{"formula": "amorphous InGaZnO4 of low density (5.53 g/cm³)", "case": "O atom (bonded to 1 Ga and 2 Zn; 1.55 Å from the defect) at interstitial H (charge +1; as a hydroxyl; nearest metals Zn at 2.3 Å, Ga at 2.5 Å, In at 2.6 Å, Zn at 2.8 Å and In at 2.9 Å)", "xc": "HSE06 on r2SCAN geometries", "remark": "such values missed their lab check; a learned potential made the glass", "C_Q(¹⁷O) [MHz]": 3.19}